Calculated properties

RuFeIr3 (#12), (100) face, 9.7 Å thick film by TM → net moment 0.48 μB/atom
FePd2Mn3Ni9 (#44) by r²SCAN → net moment 1.41 μB/atom
MgMnSe2 (#115) by WC → net moment 1.25 μB/atom
WCr2 (#139), (001) face, 17.6 Å thick film by PBEsol → net moment 0.33 μB/atom
MnPt3 (P63/mmc), (0001) surface, 11.2 Å film by GAM → net moment 1.18 μB/atom
Mg2TiAu3 (#123), (101) face, 12.1 Å thick film by TM → net moment 0.17 μB/atom
Y2FeGa6, (111) thin film, film thickness ~15 Å, plane indexed on the ordered lattice, Al replacing the outermost Ga atoms by HSE06 → net moment 0.26 μB/atom
HfZrRu2Co8 (#115) by PBEsol → net moment 1.05 μB/atom
VRhSb (#216), (110) face, 4.2 Å thick film by HSE06 → net moment 0.63 μB/atom
Ni3Cu (P4/mmm) by r²SCAN → net moment 0.48 μB/atom
Fe2Co5Si (#55) by HSE06 → net moment 1.78 μB/atom
MgMnF4 (C2/c), (110) surface, 9.2 Å film by r2SCAN+rVV10 → net moment 0.83 μB/atom